| compound | space group | case | theory | remark | result |
|---|---|---|---|---|---|
| IGZO | P2/m, No. 10 | interstitial fluorine atom, ordered cation arrangement, net magnetization 1 μB (q = 0), 0 μB (q = -1) | HISS | from an extrapolated curve; such values missed their lab check | Franck–Condon energy E_FC in final charge state 0, from the ground-state geometry of initial charge state -1 1.53 eV |
| the gas-phase dissociative ionization e⁻ + benzotriazole → C6H4N3 (SMILES c1ccc2c(c1)[N]N=N2) + H⁺ + 2 e⁻ | - | - | r²SCAN-D4//ωB97X-D3(BJ) | - | thermochemical threshold at 0 K 17.93 eV |
| a-SiO2 (4.1 OH/nm²) | - | reaction Ru(C6H6)(chd) → Ru(C6H6)* + chd (Ru(C6H6)(chd) = (benzene)(1,3-cyclohexadiene)ruthenium) at a full inhibitor layer of bis(dimethylamino)dimethylsilane (bound by SiMe2(NMe2)2 + H* → SiC4H12N* + C2H7N; 2.1 per nm²), 1.45 nm² periodic slab, gas held at 10 Pa | transition-state theory on HSE06-D3(BJ)//r²SCAN+rVV10 | not checked against measurements; from a constrained structure, not a true saddle; includes a rearrangement of the surface; one patch of a glass that a learned potential made; the constraint may raise the top; the products lie above the transition state; the slab has a lower form; with estimated vibrations | lg(k/s⁻¹) for the reaction starting from the adsorbed state, 250 °C -22.0 |
| [Ru(CH2N4)(OH)(H2O)4]2+ (solvent: water) | - | octahedral, doublet, ligand bound by 1 ring N, protonated at ring N; ligand, in any protonation state: tetrazolate | ωB97M-V/SMD//B3LYP-D4 with no outer waters | - | net atomic charge of ruthenium from intrinsic atomic orbitals 1.31 e; intrinsic atomic orbital charge on the tetrazolate ligand 0.30 e; average IAO charge per water ligand 0.20 e; hydroxo ligand charge q(OH) from IAO population analysis -0.43 e; intrinsic atomic orbital (IAO) charge of the most positive hydrogen 0.451 e; net spin population (α − β) on Ru 0.84 |
| reaction CO2* → CO* + O* on Al/Ni-terminated NiAl(110) precovered with 8.5 CO per nm² | - | A = 0.94 nm² | RPBE//rev-vdW-DF2 | not checked against measurements; the surface itself rearranges | ΔE_r (each adsorbed species calculated separately) 0.48 eV |
| silyl-transfer reaction ZrF4 + Si2H6 → Zr(SiH3)F3 + SiH3F in the gas phase | - | - | PW6B95-D3(BJ)//ωB97X-D3(BJ) | not checked against measurements | enthalpy barrier at 298 K with respect to the free reactants on the singlet potential energy surface 125.1 kJ mol⁻¹ |
| bare Cu(111) | - | reaction [C2H5O]* + Hf(MeCp)2Me(OMe) → Me* + [C2H5O]Hf(MeCp)2(OMe) (Hf(MeCp)2Me(OMe) = methoxo(methyl)bis(methylcyclopentadienyl)hafnium) at a full inhibitor layer of ethanol (bound by EtOH → C2H5O* + ½ H2; 4.7 per nm²), 1.48 nm² cell | r²SCAN+rVV10 | not checked against measurements; the separated products may be too high | ΔE_rxn (separated reactants → separated products) -0.27 eV |
| the transition state of the gas-phase ligand exchange TiI4 + Al(C2H5)3 → Ti(C2H5)I3 + Al(C2H5)2I | - | singlet path, step 2 of 2 | ωB97X-D3(BJ) | - | r_Ti–I (bond cleaved in the reaction) 2.98 Å; Mayer bond order (MBO) of the Ti–I bond cleaved during the reaction 0.44; r_Al–C (bond cleaved in the reaction) 2.94 Å; Mayer bond order (MBO) of the Al–C bond cleaved during the reaction 0.07; distance between the Ti and C atoms that become bonded in the reaction 2.07 Å; Mayer bond order for the titanium–carbon bond established in the course of the reaction 1.06 |
| clean Si(001)-2×1, with one Sn atom just under the site | - | reaction GeH4(g) → GeH3* + H* (dissociative adsorption) at the two atoms of one dimer (bare Si and bare Si), 2.36 nm² cell | transition-state theory on rev-vdW-DF2//r²SCAN+rVV10 | r2SCAN+rVV10 missed its lab check on barriers | log rate (base 10, s⁻¹ per free site) with the gas at 1 Torr as the initial state, at 400 °C 2.6; log rate (base 10, s⁻¹ per free site) with the gas at 1 Torr as the initial state, at 600 °C 2.7; log rate (base 10, s⁻¹ per free site) with the gas at 1 Torr as the initial state, at 800 °C 2.8; log rate (base 10, s⁻¹ per free site) with the gas at 1 Torr as the initial state, at 1000 °C 2.9; lg(k/s⁻¹), adsorbed state → TS, at 400 °C 9.8; lg(k/s⁻¹), adsorbed state → TS, at 600 °C 10.4 |
| a-ZrO2-coated a-Al2O3 | - | interstitial H (charge +1; at the interface; nearest its centre are H at 0.0 Å, O at 1.0 Å and O at 2.2 Å) in a stack | PBEsol on HSE06 geometries | atoms' shifts narrowly missed their lab check; one small model of the interface | initial-state O 1s XPS shift produced by the defect at a single atomic site 1.0 Å from its center 1.61 eV; initial-state O 1s XPS shift produced by the defect at a single atomic site 2.2 Å from its center 0.25 eV; initial-state O 1s XPS shift produced by the defect at a single atomic site 2.5 Å from its center 0.37 eV; initial-state Al 2p XPS shift produced by the defect at a single atomic site 2.6 Å from its center 0.21 eV; initial-state Zr 3d XPS shift produced by the defect at a single atomic site 2.7 Å from its center 0.27 eV; initial-state ΔBE(O 1s) due to the defect (avg. of 2 atoms, lower ΔBE of 2 site types 2.7 Å from defect center) 0.27 eV |
| rutile TiO2 with 1 La for Ti and 1 interstitial Li in 8 formula units | - | lowest arrangement found, stress-free, space group P1, the ideal rutile cell's axes a ≤ b | PBEsol on r²SCAN+rVV10 geometries | not checked against measurements; the rutile cell is partly reconstructed | average titanium Born charge along a 4.75 e; mean titanium dynamical effective charge along the b axis 5.00 e; average dynamical effective charge of titanium in the c direction 6.35 e; average lanthanum Born charge along a 4.23 e; mean lanthanum dynamical effective charge along the b axis 4.09 e; average dynamical effective charge of lanthanum in the c direction 5.27 e |
| the reaction chain-C6* → CCCC* + C2* on Rh(211) | - | chain-C6: a chain of bare carbon atoms | harmonic transition-state theory on RPBE//rev-vdW-DF2 | - | log10 k_fwd (s⁻¹) at 200 °C 3.3; log10 k_fwd (s⁻¹) at 300 °C 5.1; log10 k_fwd (s⁻¹) at 400 °C 6.4; common logarithm of the rate constant of the back reaction in s⁻¹ per site, at 300 °C and unit coverages -1.8 |